Calculated properties

MEAM (force field) run on Fe₃Pt (P4/mmm, tetragonal) finished: energy relative to the P2/m structure = 79.73 meV/atom